DFT results

SevenNet-0 (machine-learned potential) predicts that SrPbTi2O6 [I-42m] (+2.25% isotropic strain within the (110) plane) has a volume of 12.8 A^3/atom. DFT-PBEsol gives Ni5AuZn6 [Pmmm] (+3% biaxial (100) strain at constant perpendicular cell length) a mean nearest-neighbor separation of 2.552 angstrom, a shortest Zn nearest-neighbour distance of 2.520 angstrom and a longest Zn bond length in the first coordination shell of 2.979 angstrom. DFT-PBEsol predicts that LaB6 [Pm-3m] (remark: without LO-TO splitting) has a highest Γ-point phonon frequency of 1294 1/cm. Measurements on it find a highest zone-centre phonon of 1262 cm⁻¹ (single crystal, A1g mode, highest of the Raman-active modes, Raman scattering). DFT-r2SCAN gives MnFe2Co4Ni5 [Pmmm] a net magnetic moment μ of 1.58 Bohr magnetons per atom.